N<sub>3</sub>Nb<sub>4</sub> (P-31m) / r2SCAN / calculated energy band gap: 0.0 eV; vs experiment: NbN0.75 (alloy): band gap 0 eV (metallic, no gap)
As<sub>7</sub>Ge<sub>4</sub>InRb<sub>2</sub> (Amm2) / r2SCAN (remark: the magnetic order is undecided) / maximum local moment m<sub>max</sub>: 0.05 μB / volume magnetization μ<sub>0M</sub>: 0.01 T / magnitude of the spin polarization at the Fermi level: 49 % / energetic preference for ferromagnetism over the lowest-lying alternative ordering: 2 meV per magnetic atom
CoK<sub>2</sub>O<sub>2</sub> (P2<sub>1</sub>/c) / r2SCAN+U / bulk elastic modulus: 35 GPa
Fe<sub>3</sub>GeNi<sub>12</sub> (P4/mmm), (0 0 1) facet / r2SCAN (remark: on the Ni side of (001), with the saddle 0.03 eV below the gas) / activation barrier E<sub>a</sub> for dissociative adsorption of H<sub>2</sub>O(g) calculated with the r2SCAN functional: 0.00 eV
RaCd15O16 (Im-3m) / HSE06 / density: 8.26 g/cm3 / energy above the lowest-energy combination of other phases: 47 meV per atom
Mo<sub>7</sub>Nb<sub>8</sub>O<sub>32</sub>Sb (Fmm2) / HSE06 / net magnetic moment μ: 0.1 μB per atom
BrF<sub>47</sub>Mo<sub>8</sub> (I4mm), (3 0 1) facet / r2SCAN+rVV10 (remark: perhaps lowered by a distortion) / E<sub>surf</sub>: 0.0 J/m2
Mn<sub>15</sub>Ni<sub>16</sub>Ru (Fm-3m) / r2SCAN / enthalpy of formation: -0.2 eV/atom
MgZn7Se8 (F-43m) / HSE06 / calculated energy band gap: 2.5 eV
CsNb6S8 (P-3) / r2SCAN / particle elongation (Gibbs–Wulff construction): 1 / Wulff shape flatness: 1.01 / area-averaged γ of the equilibrium crystal shape (ECS): 0.952 J/m2 / 5 nm particle formation energy: -1.216 eV/atom / sphericity (Wulff construction): 0.96
LiMgSn (F-43m) / r2SCAN / bulk elastic modulus: 34 GPa
ordered Hg<sub>0.75</sub>Cd<sub>0.25</sub>Te (P-43m), Co<sub>i</sub> / r2SCAN+rVV10 / binding energy for single-Co insertion: -1.96 eV / ΔV on adding one Co atom: 4.6 Å³ / net cell magnetic moment change ΔM for one added Co atom: 1.06 μB
CaO<sub>6</sub>Sr<sub>2</sub>W (Pmmn) / r2SCAN / enthalpy of formation: -3.0 eV/atom
TbVO3 (Pnma), (121) surface / r2SCAN+U / adsorption energy of atomic hydrogen on a surface anion: -0.21 eV
Br<sub>8</sub>In<sub>6</sub>Sn (R-3), (11-23) facet / r2SCAN+rVV10 / E<sub>surf</sub>: 0.2 J/m2
Ba2Pt5Cu5 (Pmmm) / r2SCAN / enthalpy of formation: -0.5 eV/atom